DFT results

Pb3Sn2 (Cmcm) was studied in r²SCAN, where its shear modulus equals 11.9 GPa and its Young's modulus equals 32.7 GPa.

Within r²SCAN, BaZrTeO6 (P312, #149) is found to have a bulk modulus of 89 GPa.

Within r²SCAN, MgHgSi (110) (F-43m, #216) is found to have a surface energy of 0.7 J/m2.

Rb2ZnGeTe4 (C2/c, #15) was studied in HSE, where its calculated least direct gap equals 1.23 eV and its calculated band gap with spin-orbit coupling equals 1.08 eV.

The (10-11) surface of Li6Al2Si (P-3m1) was studied in GGA-PBEsol, where its work function equals 3.3 eV.

Within r2SCAN+rVV10, Sr4SiAs4 (210) (P-43n, #218) (remark: may be polar) is found to have a surface energy of 0.9 J/m2.

Within r2SCAN+rVV10, Mg4Cd3ZnTe8 (P-4, #81) is found to have a change of the mean refractive index with pressure of -0.28 10⁻³ per GPa, a largest stress-optic coefficient of 37.29 per TPa, a largest acousto-optic figure of merit for longitudinal sound of 5.21 10⁻¹⁵ s³/kg and a largest Brillouin figure n⁷p²/ρv of 33.3 10⁻⁹ m² s/kg.

Within AMSET without the carriers' screening of phonons (r2SCAN's bands fitted to HSE06's, with spin-orbit coupling), Na2InAlSn4 (P21, #4) (temperature: 900, bands: hse06, carriers: electrons, doping: 19) is found to have a share of polar phonons in the pure crystal's scattering of electrons at 900 K of 87 %, a rate at which polar phonons scatter electrons in the pure crystal at 900 K of 38.0 per ps, a conductivity with 10¹⁹ electrons per cm³ at 900 K by AMSET of 212 S/cm and a Seebeck coefficient with 10¹⁹ electrons per cm³ at 900 K by AMSET of -362 μV/K.

CuAlS2 (Pna21, #33) was studied in r²SCAN, where its electronic permittivity by r2SCAN equals 5.97.

Within r²SCAN, rutile WO2 is found to have an energy of formation of -2.0 eV/atom. Experiment gives WO2 (monoclinic, P21/c) a formation enthalpy of -589.5 kJ/mol (298 K).

CsCuO (I4/mmm, #139) was studied in r2SCAN+U, where its density equals 4.82 g/cm³ and its energy above competing phases equals -53 meV/atom.

Within r²SCAN, Sr2LaCu3O7 (Pmmm, #47) is found to have a largest atomic moment of 0.40 μB, a magnetisation of 0.00 T, a size of the spin polarisation at Fermi level of 0.00 % and a lead of parallel spins over the best other order of -20 meV per magnetic atom.